Computed values

Task: estimate the rev-vdW-DF2 result for N(CH3)2 adsorbed on Al-terminated γ-TiAl(110) precovered with 8.8 C per nm² (1.37 nm² cell) (remark: the surface itself rearranges; the layer rearranges into a lower form than its reference; an adsorbed state may be short-lived; may include a further rebuilding of the surface; the layer is metastable).
Answer: d(N_ads–Al_surf), shortest 1.97 angstrom, intra-adsorbate C–H bond length 1.10 angstrom and longest C-N bond length in the adsorbate 1.49 angstrom

Q: What does rev-vdW-DF2 give for iPr-amd adsorbed on Al-terminated Ni2Al3(10-11) (iPr-amd: N,N'-diisopropylacetamidinate)?
A: The d(N_ads–Al_surf), shortest is 1.96 angstrom, the maximum C-C bond length within the adsorbate is 1.53 angstrom and the longest C-N bond length in the adsorbate is 1.49 angstrom.